DFT results

crystal	space group	case	theory	calculated energy gap [eV]
Bi₂O₂Se	I4/mmm	-2.4% uniaxial strain along [100]	HSE	1.10
MnRu₄CuGa₂	P4/mmm	-	PBEsol+DMFT	0.00
TaMoPt4	Pmmm	-	GGA-PBEsol	0.00
LaNbP₂	R3̄m	on the lattice of LaHfP2	HSE	0.00